P-Cu2WS4, +3% biaxial strain parallel to (001); PBE+D3(BJ); static dielectric constant ε_0: 6.6
InPS4 (space group I-4), -1.5% biaxial strain parallel to (100); PBEsol; static dielectric constant ε_0: 9.8
K2TaBiO6 (space group Fm-3m); PBEsol (remark: doubtful); static dielectric constant ε_0: 27.1
LiIO3 (space group P63), +1% uniaxial strain along [0001]; PBEsol; static dielectric constant ε_0: 8.8; vs lab value: unstrained LiIO3 (P63): static permittivity 6.6 (for longitudinal-wave transducer element)
h-BN-type MgO, -2.4% biaxial strain parallel to (11-20); PBE; static dielectric constant ε_0: 6.7; vs lab value: unstrained MgO (Fm-3m): static permittivity 9.8 (at 10 GHz)
HfTiZr2O8 (space group I-42m), (001)-plane biaxial strain: +2.25%, cell clamped out of plane; r2SCAN; static dielectric constant ε_0: 41.1
LiSi2N3 (space group Cmc21), [100], [001] shear strain component = +2.25%; LDA; static dielectric constant ε_0: 8.6
Janus SnSSe (space group P3m1); PBE+D3(BJ) (remark: doubtful); static dielectric constant ε_0: 18.3